First-principles data

orthorhombic Hf2MnVPt4 (#65) by DFT (r2SCAN) (remark: without LO-TO splitting) => highest phonon wavenumber at q = 0 (without LO–TO splitting) 226 cm⁻¹